Calculated properties

With DFT-LDA, we obtain for cubic GaTa4Se8 in F-43m, No. 216 (remark: doubtful) a density of electronic states g(E) within roughly 0.4 eV on either side of the Fermi level of 0.412 states/eV per atom.